Computed values

bare zinc-blende ZnS(110), etch step HF(g) → F (on 1 Zn) + H (on 1 S), with the surface's Zn-S parted (HF splitting its H-F bond, starting over Zn and S), 1.22 nm² cell
functional: rev-vdW-DF2//r2SCAN+rVV10
remark: not checked against measurements; the product is barely a minimum
reaction energy (from the separated reactants to the product): 0.32 eV

H_i near a-SiO2 on β-Ga2O3(-201), 0.1 Å into the β-Ga2O3 from interface 2, bonded to 1 O at charge +1, bonded to 1 Ga at charge -1
functional: r2SCAN
remark: one site in one model; the H stays a proton, with its electrons on the stack's own atoms; its depth differs with its charge; the same calculation in HSE06 missed its lab check
effective correlation energy U (charge 0): -2.56 eV

α-cristobalite SiO2(101) surface with 4.9 single silanol groups per nm², band of the O-H stretch of OH bonded to Si (mixed with the O-H stretch of OH bonded to B and Hf; 2 modes per cell) at the reacting site after the step B-O-H* + HfCl4 → B-O-HfCl3* + HCl (earlier: BCl3 binds at O-H and loses Cl as HCl, then H2O replaces the grafted group's Cl with OH, releasing HCl (twice)), A_cell = 1.6 nm²
functional: rev-vdW-DF2
remark: the product may have lower forms
mean length of the stretching bonds: 0.976 Å

interstitial H atom near the interface of In0.5Ga0.5As strained in-plane to InP(001), depth 3.4 Å in InP from interface 1, P-bonded (1) at charge +1, In-bonded (1) at charge -1
functional: HSE06
remark: one site in one model; one charge is only metastable; its depth differs with its charge; this method missed its lab check; includes rebonding
vertical level above valence band of In0.5Ga0.5As (charge 0 to +1): 0.43 eV
relaxation energy after the vertical transition (charge 0 to +1): 0.70 eV
mass-weighted displacement ΔQ between the charge states (+1/0): 9.6 amu^½ Å

fluorine incorporated in place of oxygen in an amorphous oxide of In, Ga and Zn in the atomic ratio 1:3:6, site-averaged (n = 6), defect anion environment 1 Ga + 2 Zn, E_F at the conduction band minimum, reference states ½F2 and ½O2
functional: HSE06
remark: a learned potential made the glass; not checked against measurements
formation energy (charge +1): -0.45 eV

second transition state in the aqueous cleavage of the Si-O bond of Si(CH2OH)(OH)2-OSiH3 (a cluster model of a low-k film or a silane's monolayer) by water, 3 further explicit waters, in pure water, associative path; at this point: Si-O breaks and H transfer
functional: B3LYP-D4/C-PCM
Si-O distance (bond to the leaving group): 1.971 Å
magnitude of the imaginary frequency: 634 cm-1

gaseous Al(MeCp), name: (methylcyclopentadienyl)aluminium
functional: G0W0@ωB97X-D3(BJ)//ωB97X-D3(BJ)
remark: not checked against measurements
binding energy of occupied level 8 (counted from the highest, with levels of like energy grouped): 14.8 eV
binding energy of occupied level 9 (counted from the highest, with levels of like energy grouped): 15.0 eV
binding energy of occupied level 10 (counted from the highest, with levels of like energy grouped): 17.0 eV
binding energy of occupied level 11 (counted from the highest, with levels of like energy grouped): 17.9 eV
binding energy of occupied level 12 (counted from the highest, with levels of like energy grouped): 18.3 eV
binding energy of occupied level 13 (counted from the highest, with levels of like energy grouped): 21.6 eV

clean (110)-oriented RuAl surface, C atom (bonded to 3 H and C) of intact adsorbed EtNH2, surface coverage 1.00 nm⁻²
functional: r2SCAN ΔSCF on r2SCAN+rVV10 geometries
remark: not checked against measurements
core-level C 1s binding-energy shift (relative to C bonded to 3 H and C in gaseous EtNH2, after adding the adsorbate-free surface's work function): -0.94 eV
initial-state part of the C 1s shift (relative to C bonded to 3 H and C in gaseous EtNH2, after adding the adsorbate-free surface's work function): 1.64 eV
final-state (screening) part of the C 1s shift (relative to C bonded to 3 H and C in gaseous EtNH2, after adding the adsorbate-free surface's work function): -2.58 eV